When monoclinic FeCoSi2 (P2_1) is calculated with DFT-PBEsol, the mean linear thermal expansion at 300 K in the full quasi-harmonic approximation by PBEsol is 7.8 10⁻⁶/K and the share of the positive part of the expansion at 300 K that modes with a negative Grüneisen parameter cancel, by PBEsol is 0.00 %.